Simulation summary

With r²SCAN, we obtain for an O atom (bonded to 2 In and 1 Zn; 3.98 Å from the defect) at an O vacancy holding one H (charge +1; as H on metal; the missing O was bonded to 2 Ga and 1 Zn; nearest metals Ga at 1.7 Å, Ga at 1.8 Å, Zn at 3.4 Å, Ga at 3.9 Å and In at 3.9 Å) in amorphous InGaZnO4 of low density (5.24 g/cm³) (remark: not checked against measurements; a learned potential made the glass; without the cell's charged background, about 0.2 eV higher per unit of positive charge; with the core hole its sign may differ) an O 1s binding energy shift in the initial-state approximation, relative to the O mean in the pristine film of -0.22 eV and an initial-state oxygen 1s core-electron binding energy minus that of the same atom without the defect of 0.00 eV.